Simulation summary

## wurtzite SiGe (space group P63mc)
MS2 results
incompressibility: 88 GPa